the aqueous reaction SiHF2(SiH3) + H2O2 → SiHF2(OSiH3) + H2O, undissociated molecules at 1 mol/L in pure water, no explicit solvent | PBE0-D3(BJ)/SMD//B3LYP-D4 (remark: checked against only a few measurements) | reaction free energy at 25 °C -526.7 kJ mol⁻¹